formula	space group	case	functional	V/N [Å³/atom]
HfSn3S8	P2	-	PET-OMAD-S (machine-learned potential)	21.8
Ba2ZnCd3Al2Si2	C2	-	r2SCAN meta-GGA	23.9
Sr2Sb2O2S3	C2/m	-2.4% biaxial strain in the (001) plane	BEEF-vdW	22.0
In3GaAlP5	Cm	-	TM	23.1
Si2SnGe	Cc	+2% uniaxial strain along [001]	LAK	25.2
Zn2HgSnS4	Pmm2	-	r2SCAN meta-GGA	19.4
Ba4PtP	P2/m	-	HSE06 hybrid DFT	48.8
Pb6SnSe7	I4/mmm	-	DFT (PBEsol)	28.1